Calculated properties

Q: What does DFT (PBEsol) give for Mg randomly substituted for W in W (Im3̄m) (12.0 defects per 100 lattice sites)?
A: The typical nearest-neighbor distance d(Mg–Mg) is 2.92 Å, the typical shortest Mg–W distance for each Mg atom is 2.75 Å and the typical nearest-neighbor distance d(W–W) is 2.67 Å.